Computed values

RbKCeBr6 (rubidium potassium cerium bromide) (P-31c) was studied in r2SCAN+rVV10, where its atomic volume equals 40.2 Å^3/atom.
YMg3Pd12 (P4/mmm) was studied in DFT (r2SCAN), where its atomic volume equals 15.7 Å^3/atom.
the Ni-Sn compound Ni5Sn (Cmmm) was studied in DFT (r2SCAN), where its atomic volume equals 11.9 Å^3/atom.
Within DFT (r2SCAN), CaPt2GaGe (calcium platinum gallium germanide) (P4/nmm) is found to have an atomic volume of 18.7 Å^3/atom.